DFT results

hexagonal Sc2VC2N (space group P63/mmc, #194), spin-orbit: if heavy; r2SCAN; r2SCAN resistivity of a square wire of width 8 nm at room temperature, including any spin-orbit correction: 31.7 uOhm cm
γ′-tetracobalt nitride, (310) surface; r2SCAN; surface energy γ: 1.95 J m⁻²
K4PbGe3 (space group P-43n); r2SCAN; D_calc: 3.46 g/cm3; ΔE vs. competing phases: 13 meV/atom; cohesive energy: 2.53 eV/atom
SiTe2O8 (space group P-1), (100) surface; r2SCAN (remark: may be polar); surface energy γ: 1.27 J m⁻²
hexagonal Nb2InN (space group P63/mmc, #194), spin-orbit: if heavy; linear response in r²SCAN; electron-phonon coupling parameter λ_el-ph: 0.93
rhombohedral silver tantalate (space group R-3c, #167), (02-21) surface; r2SCAN; surface energy γ: 0.99 J m⁻²
hexagonal scandium monosulfide (space group P63/mmc, #194), (10-10) surface; r2SCAN; E_vac − E_F: 3.02 eV
orthorhombic nickel dioxide (space group Pnnm, #58), double counting: following, bands: r2scan, kelvin: 600, wavelength: 633; r²SCAN+DMFT at 600 K with no U on the anions; calculated paramagnetic bandgap E_g in the dynamical mean-field theory optics calculation: 2.3 eV; R(633 nm) from DMFT: 12 %; α_DMFT(λ = 633 nm): 0.0 per μm; threshold energy hν for an absorption coefficient of 5 per μm (insulator, DMFT): 3.0 eV; share of incident solar energy absorbed by a 200 nm thin film in DMFT: 8 %
Mg4O (space group R-3m), spin-orbit: if heavy; r2SCAN; minimum eigenvalue of the electron-phonon resistivity tensor ρ_e-ph at room temperature: 5.31 uOhm cm; ρ_max/ρ_min over crystal directions: 4.97; phonon contribution to the resistivity at 77 K from Ziman's formula with the r2SCAN functional and any spin-orbit coupling (SOC) correction: 0.71 uOhm cm; temperature coefficient of the phonon-limited resistivity at room temperature (r2SCAN, with any spin-orbit correction): 0.400 % per K; Drude relaxation time at room temperature (r2SCAN, with any spin-orbit correction): 20.5 fs; ħω_p (r2SCAN, incl. any SOC correction): 5.75 eV
orthorhombic InMoO4 (space group Cmmm, #65); r²SCAN+U (remark: without scattering by spins); r2SCAN+U phonon thermal conductivity in the a direction at room temperature from Boltzmann transport theory: 14.26 W/m-K; r2SCAN+U phonon thermal conductivity in the b direction at room temperature from the Boltzmann transport equation: 9.74 W/m-K; κ_ph ∥ c (300 K, BTE, r2SCAN with Hubbard U): 27.94 W/m-K; maximum directional κ_L at room temperature from the r2SCAN+U phonon Boltzmann transport equation: 27.94 W/m-K; average κ_L at room temperature without isotope scattering (r2SCAN+U, phonon BTE): 17.49 W/m-K
SnGe3B12 (space group Ima2), (001) surface; r2SCAN (remark: may be polar); surface energy γ: 1.65 J m⁻²
Ni2InAs (space group Pmmn); r2SCAN; E_form: -0.28 eV/atom
hexagonal SnTaS2 (space group P-6m2, #187); r2SCAN; D_calc: 7.19 g/cm3; ΔE vs. competing phases: 4 meV/atom; cohesive energy: 5.22 eV/atom; DOS at E_F: 0.26 per eV per atom [experimental value: SnTaS2 (P63/mmc): density = 7.31 g/cm³ (density from cell, neutron powder diffraction)]
orthorhombic Cu2MgHfO4 (space group Pnnm, #58), temperature: 300; r²SCAN+U; maximum directional κ_L at room temperature from the r2SCAN+U phonon Boltzmann transport equation: 9.05 W/m-K; average κ_L at room temperature without isotope scattering (r2SCAN+U, phonon BTE): 7.33 W/m-K; four-phonon scattering fraction for heat-carrying modes at room temperature from the Boltzmann transport equation with r2SCAN+U: 20.7 %; phonon mean free path at 50% cumulative lattice thermal conductivity at room temperature (BTE, r2SCAN+U): 30.8 nm; r2SCAN+U phonon thermal conductivity in the a direction at room temperature from Boltzmann transport theory: 6.47 W/m-K; r2SCAN+U phonon thermal conductivity in the b direction at room temperature from the Boltzmann transport equation: 6.13 W/m-K
cubic manganese(II) chloride (space group Fd-3m, #227); r²SCAN+U+rVV10; bulk elastic modulus: 25 GPa [experimental value: MnCl2 (R-3m): bulk modulus = 17.8 GPa]
orthorhombic BaGe2PN5 (space group P212121, #19); r²SCAN+rVV10; D_calc: 5.35 g/cm3; ΔE vs. competing phases: 10 meV/atom; cohesive energy: 4.92 eV/atom
orthorhombic FeCo2Si6 (space group Cmcm, #63), (150) surface, NM calculation; r2SCAN; E_vac − E_F: 5.02 eV
tetragonal Sc2Hf4C7 (space group I4/mmm, #139); PBEsol; logarithmically averaged phonon energy ħω_log: 40.2 meV; London penetration depth λ_L in the clean limit: 82 nm; ξ_0 (clean limit): 3211 nm; twice the first moment of the Eliashberg function α²F(ω): 967 meV²
orthorhombic ordered Cs0.5Rb0.5KPdP2 (space group Amm2, #38), (011) surface; r²SCAN+rVV10; surface energy γ: 0.37 J m⁻²
dolomite-type barium titanium borate (space group R-3, #148); r2SCAN; magnetization M: 0.00 Bohr magnetons per atom
ZrNbCN (space group P4/nmm); isotropic Eliashberg theory in PBEsol; superconducting T_c within the isotropic approximation to Eliashberg theory: 16.3 K
monoclinic U2Mn2C3 (space group C2/m, #12); r2SCAN; energy width of the hyperbolic regime: 0.00 eV; C*_ab: 4; L* value: 79; color coordinate a*: 0.00; b*: 4; lowest plasma energy ħω_p over all polarisations: 0.97 eV
PbNb6S8 (space group P-3); PBEsol; D_calc: 6.46 g/cm3; DOS at E_F: 0.16 per eV per atom
tetragonal LiBiGeS4 (space group P4/nnc, #126); DD-RSH-CAM with spin-orbit coupling; calculated E_g: 2.15 eV